First-principles data

| Compound | Space group | Method | Result |
|---|---|---|---|
| ZrSc<sub>2</sub>N<sub>3</sub> | #71 | phonons alone in r2SCAN, at 300 K | electron mean free path λ at 300 K (r2SCAN, with any SOC correction) 12.9 nm; ρ<sub>ph</sub>(300 K) 11.18 micro-ohm cm |
| In<sub>3</sub>Mg<sub>5</sub> | #69 | phonons alone in r2SCAN, at 300 K | electron mean free path λ at 300 K (r2SCAN, with any SOC correction) 14.5 nm; phonon contribution to the electrical resistivity at 300 K at the r2SCAN level, with any spin-orbit coupling (SOC) correction included 7.79 micro-ohm cm |
| CrB-type SrGe | Cmcm | phonons alone in r2SCAN, at 300 K | electron mean free path λ at 300 K (r2SCAN, with any SOC correction) 11.7 nm; ρ<sub>ph</sub>(300 K) 36.47 micro-ohm cm |
| HfSc<sub>3</sub>N<sub>4</sub> | #65 | the Boltzmann equation for a metal (on r2SCAN's electron-phonon coupling, with PBEsol's spin-orbit correction) | electron mean free path λ at 300 K (r2SCAN, with any SOC correction) 17.1 nm; phonon contribution to the electrical resistivity at 300 K at the r2SCAN level, with any spin-orbit coupling (SOC) correction included 10.18 micro-ohm cm; r2SCAN square-wire resistivity ρ (w = 8 nm, T = 300 K, any SOC correction included) 24.9 micro-ohm cm; r2SCAN Drude scattering time τ of electrons at 300 K, including any SOC correction 18.0 fs; maximum-to-minimum directional resistivity ratio from r2SCAN with any spin-orbit coupling correction 1.03; minimum over directions of the phonon-limited resistivity ρ at 300 K (r2SCAN, with SOC correction if any) 10.08 micro-ohm cm |
| Ba3Nb2S7 | I4/mmm | phonons alone in r2SCAN, at 300 K | electron mean free path λ at 300 K (r2SCAN, with any SOC correction) 6.1 nm; phonon contribution to the electrical resistivity at 300 K at the r2SCAN level, with any spin-orbit coupling (SOC) correction included 56.43 micro-ohm cm |
| Au<sub>4</sub>MgSc<sub>3</sub> | #166 | the Boltzmann equation for a metal (on r2SCAN's electron-phonon coupling, with PBEsol's spin-orbit correction) | electron mean free path λ at 300 K (r2SCAN, with any SOC correction) 3.5 nm; phonon contribution to the electrical resistivity at 300 K at the r2SCAN level, with any spin-orbit coupling (SOC) correction included 46.67 micro-ohm cm; r2SCAN square-wire resistivity ρ (w = 8 nm, T = 300 K, any SOC correction included) 58.4 micro-ohm cm; τ<sub>Drude</sub>(300 K) 5.86 fs; maximum-to-minimum directional resistivity ratio from r2SCAN with any spin-orbit coupling correction 1.44; minimum over directions of the phonon-limited resistivity ρ at 300 K (r2SCAN, with SOC correction if any) 41.93 micro-ohm cm |
| ScTe | P63/mmc | the Boltzmann equation for a metal (on r2SCAN's electron-phonon coupling, with PBEsol's spin-orbit correction) | electron mean free path λ at 300 K (r2SCAN, with any SOC correction) 4.2 nm; phonon contribution to the electrical resistivity at 300 K at the r2SCAN level, with any spin-orbit coupling (SOC) correction included 85.53 micro-ohm cm; r2SCAN square-wire resistivity ρ (w = 8 nm, T = 300 K, any SOC correction included) 95.2 micro-ohm cm; τ<sub>Drude</sub>(300 K) 11.6 fs; maximum-to-minimum directional resistivity ratio from r2SCAN with any spin-orbit coupling correction 2.07; minimum over directions of the phonon-limited resistivity ρ at 300 K (r2SCAN, with SOC correction if any) 70.78 micro-ohm cm |
| FeB-type HfSi | Pnma | the Boltzmann equation for a metal (on r2SCAN's electron-phonon coupling, with PBEsol's spin-orbit correction) | electron mean free path λ at 300 K (r2SCAN, with any SOC correction) 18.2 nm; phonon contribution to the electrical resistivity at 300 K at the r2SCAN level, with any spin-orbit coupling (SOC) correction included 24.23 micro-ohm cm; r2SCAN square-wire resistivity ρ (w = 8 nm, T = 300 K, any SOC correction included) 63.6 micro-ohm cm; r2SCAN Drude scattering time τ of electrons at 300 K, including any SOC correction 35.0 fs; maximum-to-minimum directional resistivity ratio from r2SCAN with any spin-orbit coupling correction 1.28; minimum over directions of the phonon-limited resistivity ρ at 300 K (r2SCAN, with SOC correction if any) 21.61 micro-ohm cm |
| Hf<sub>3</sub>CaN<sub>4</sub> | #194 | the Boltzmann equation for a metal (on r2SCAN's electron-phonon coupling, with PBEsol's spin-orbit correction) | electron mean free path λ at 300 K (r2SCAN, with any SOC correction) 5.4 nm; ρ<sub>ph</sub>(300 K) 35.60 micro-ohm cm; r2SCAN square-wire resistivity ρ (w = 8 nm, T = 300 K, any SOC correction included) 51.8 micro-ohm cm; r2SCAN Drude scattering time τ of electrons at 300 K, including any SOC correction 6.4 fs; maximum-to-minimum directional resistivity ratio from r2SCAN with any spin-orbit coupling correction 1.00; minimum over directions of the phonon-limited resistivity ρ at 300 K (r2SCAN, with SOC correction if any) 35.60 micro-ohm cm |
| NbTa<sub>4</sub>C<sub>4</sub> | #87 | the Boltzmann equation for a metal (on r2SCAN's electron-phonon coupling, with PBEsol's spin-orbit correction) | electron mean free path λ at 300 K (r2SCAN, with any SOC correction) 4.4 nm; phonon contribution to the electrical resistivity at 300 K at the r2SCAN level, with any spin-orbit coupling (SOC) correction included 41.24 micro-ohm cm; r2SCAN square-wire resistivity ρ (w = 8 nm, T = 300 K, any SOC correction included) 60.2 micro-ohm cm; r2SCAN Drude scattering time τ of electrons at 300 K, including any SOC correction 8.0 fs; resistivity anisotropy ρ<sub>max</sub>/ρ<sub>min</sub> 1.05; intrinsic (phonon-limited) resistivity along the easy transport direction at 300 K 39.97 micro-ohm cm |
| Ti<sub>6</sub>ON<sub>5</sub> | #12 | phonons alone in r2SCAN, at 300 K | electron mean free path λ at 300 K (r2SCAN, with any SOC correction) 2.7 nm; ρ<sub>ph</sub>(300 K) 37.18 micro-ohm cm |
| InZr<sub>2</sub>C MAX phase | - | phonons alone in r2SCAN, at 300 K | electron mean free path λ at 300 K (r2SCAN, with any SOC correction) 14.1 nm; ρ<sub>ph</sub>(300 K) 15.22 micro-ohm cm |